According to MVS, MgZn2S2Te (Imm2) has an electron effective mass m* of 0.26 m_0.